Calculated properties

At the DFT (LDA) level, orthorhombic iron selenide (space group Cmme) (-0.75% isotropic strain within the (001) plane) shows a D(E) averaged from about 0.4 eV below to about 0.4 eV above EF of 0.730 states/eV per atom and a maximum local spin moment of 1.553 μ_B.